With GGA-PBEsol, we obtain for the (21-31) twin boundary in WC-type TaN (remark: not checked against measurements) a grain boundary energy of 2.937 J/m².
With GGA-PBEsol, we obtain for the Σ9 (110)/(-7-78)[1-10] asymmetric tilt grain boundary in bcc Ta (remark: the same calculation in r2SCAN missed its lab check; may depend on the cell's size) a grain boundary energy of 1.450 J/m².
Calculations on the asymmetric 33.6° grain boundary (-2 -13 5)/(-3 -3 2) (Σ33) in fcc Rh with GGA-PBEsol (remark: not checked against measurements) yield a grain boundary energy of 1.82 J/m².
With r2SCAN meta-GGA, we obtain for the (11$\bar{2}$3) twin boundary of MoP in its WC-type structure (remark: not checked against measurements) a grain boundary energy of 1.920 J/m² and an excess volume per area of 0.34 Å.
With RPBE, we obtain for the (311) twin interface in beta-tin (remark: the same calculation in r2SCAN missed its lab check; may depend on the cell's size; the boundary is a wide layer) a grain boundary energy of 0.211 J/m².
With RPBE, we obtain for the Σ77 (645)[11-2] symmetric tilt grain boundary in fcc Ir (remark: the same calculation in r2SCAN missed its lab check) a grain boundary energy of 1.439 J/m².
With GGA-PBEsol, we obtain for the Σ13 (510)[001] symmetric tilt grain boundary in fcc Al (remark: the same calculation in r2SCAN missed its lab check) a grain boundary energy of 0.566 J/m².
Calculations on the Σ31 (7-32)[11-2] symmetric tilt grain boundary in fcc Cu with r2SCAN meta-GGA (remark: this method missed its lab check; a lower structure may exist) yield a grain boundary energy of 0.792 J/m² and an excess volume per area of 0.14 Å.